Task: estimate the PBE0-D3(BJ) on r2SCAN+rVV10 geometries result for the reaction Si-CH3 + HCl → Si-Cl + CH4 of one molecule with one Si-CH3 bond in Si30C10O55H30 model of organosilicate glass (SiCOH) with a methyl-to-silicon ratio of 1:3 (lowest of all such bonds tested) (remark: the same calculation in r2SCAN+rVV10 missed its lab check on reaction energies; the glass is a bond-switching model).
Answer: ΔE_rxn (vs. free molecule + empty glass, by-product removed to the gas phase, negative = favourable) -0.98 eV

Q: What does HSE06 ΔSCF on r2SCAN geometries give for a Tc-on-Si substitution in zinc blende SiGe (an ordered alloy, charge -1, atom: Si with 4 Ge at 2.40 Å, 3.9 Å from the defect) (remark: such values missed their lab check; one k-point can split like atoms by about 0.3 eV; the frozen core may make Si's shifts 10 to 20% too large)?
A: The Si 2p BE shift vs. pristine crystal is -0.37 eV.